Computed values

Crystal & Space group & Method & Remark & Energy of mixing from ZrSn2S4Se2 and ZrPt2S4Se2 in the Cm structure [meV/atom] \\
\hline
PtS4Se2SnZr & Cm, No. 8 & SCAN & doubtful: it includes the strain energy of another functional's geometry & 9.020 \\